Simulation summary

crystal & symmetry & system & method & remark & result \\
\hline
Sb3 Sn1 Te6 & Cm & - & MACE-MPA-0 (machine-learned potential) & doubtful: it includes the strain energy of another functional's geometry & energy of formation -0.19 eV/atom \\
Co1 Ni4 Pt4 & I4/mmm & (100) surface plane, 15.8 Å thick film & MACE-MPA-0 (machine-learned potential) & - & surface energy 2.13 J/m2 \\